DFT results

r²SCAN+rVV10 gives the band of the bend of OH bonded to Hf and Si (one mode per cell) at the reacting site after the step Hf-O-H* + SiMe3(NMe2) → Hf-O-SiMe3* + HNMe2 (earlier: HfCl4 binds at O-H and loses Cl as HCl, then H2O replaces the grafted group's Cl with OH, releasing HCl (three times)) on (101) surface of α-cristobalite SiO2 with 4.9 Q³ silanols/nm² (cell area 1.6 nm²) (remark: such values missed their lab check in r2SCAN+rVV10; the product may have lower forms) a harmonic wavenumber of 996 cm-1.